First-principles data

MgMnSi (space group P4/nmm) by r²SCAN (remark: doubtful) -> formation energy -0.24 eV per atom
AsIn2Sb (space group P-4m2, No. 115), -1% [110] uniaxial strain by r²SCAN -> mean transverse strain 0.380 %
AgBaNaS4Ti (space group I-4, No. 82) by GGA-PBEsol -> volume 23.9 Å³ per atom
AlCoSi (space group Pnma, No. 62) by RPA@r2SCAN -> formation energy -0.36 eV per atom
AlIn3N5Y (space group Imm2, No. 44) by mBJ -> hole mass (harmonic mean over directions) 0.781 m_e
Ba2GeS2Se2 (space group P2_1/m, No. 11), lattice parameters set to Ba2SiSe2S2 values by r²SCAN -> electron effective mass 0.59 electron masses
AsBaK (space group F-43m, No. 216) by LAK -> volume 40.4 Å³ per atom
MoS4Sn, 2D sheet, +0.8% in-plane biaxial strain by HSE -> computed band gap 0.26 eV
CdPb3Se4 (space group P4/mmm, No. 123), -4.5% [110] uniaxial strain by MS2 -> density of states within about 0.2 eV of the Fermi level 0.028 states/eV per atom
MoPd8 (space group I4/mmm, No. 139), +1.5% isotropic strain within the (001) plane by r²SCAN -> strain normal to the (001) plane -1.991 %
C6H18Cr2N12 (space group R-3, No. 148), under 1 GPa pressure by r²SCAN -> largest spin moment on one atom 2.691 μB
InGa3Al2As2Sb4 (space group P1), P1 order with 36% unlike pairs by PET-MAD-S 1.6 (machine-learned potential) -> volume 27.8 Å³ per atom
WMoO6, sheet, +1.6% biaxial strain in its plane by r²SCAN (remark: doubtful) -> electron affinity 6.77 eV
AlKO4Si (space group I-4, No. 82) by mBEEF -> onset of strong absorption (10 per μm) 7.337 eV, reflectance at 589 nm 4.026 %, refractive index at 589 nm 1.502, extinction coefficient at 589 nm 0.000, refractive index at 193 nm 1.681, extinction coefficient at 193 nm 0.004; vs experiment: AlKO4Si (kalsilite, P63): refractive index = 1.54 (at 589 nm, single listed value)
O2Sn (space group Pnma, No. 62) by HSE -> computed band gap 2.67 eV; vs experiment: O2Sn (P42/mnm): band gap = 3.5 eV (approximate)
rutile VO2 (space group P42/mnm) by HLE17 -> magnetic moment 0.33 μB per atom